DFT results

1. VAl$_{12}$ [Im$\bar{3}$, #204]: r2SCAN meta-GGA ΔH$_{f}$ -0.07 eV/atom
2. Ba$_{2}$PuO$_{2}$(AsO$_{4}$)$_{2}$ [C2/m, #12]: r2SCAN+U ΔH$_{f}$ -2.47 eV/atom
3. LaAgIn$_{6}$ [P4/mmm, #123]: r2SCAN meta-GGA ΔH$_{f}$ -0.28 eV/atom
4. La4SiPBr2 [P2/m]: r2SCAN+rVV10 ΔH$_{f}$ -1.59 eV/atom
5. Sr$_{2}$ReO$_{3}$N [Cmcm, #63]: r2SCAN meta-GGA ΔH$_{f}$ -2.23 eV/atom
6. olivine-type Ca$_{2}$SiSe$_{4}$: r2SCAN+rVV10 ΔH$_{f}$ -1.54 eV/atom
7. La$_{5}$CO$_{4}$ [I4/m, #87]: r2SCAN meta-GGA ΔH$_{f}$ -2.54 eV/atom
8. AgSn$_{2}$Bi [Cmcm, #63]: r2SCAN+rVV10 ΔH$_{f}$ 0.13 eV/atom
9. Na$_{3}$CeRh$_{2}$S$_{6}$ [C2/m, #12]: r2SCAN meta-GGA ΔH$_{f}$ -1.25 eV/atom
10. Na3Fe5O9 [C2/c]: r2SCAN+U ΔH$_{f}$ -1.76 eV/atom
11. YbPtO$_{3}$ [Cmcm, #63]: r2SCAN meta-GGA ΔH$_{f}$ -1.88 eV/atom
12. LuAl(BO3)2 [R-3]: r2SCAN meta-GGA ΔH$_{f}$ -3.15 eV/atom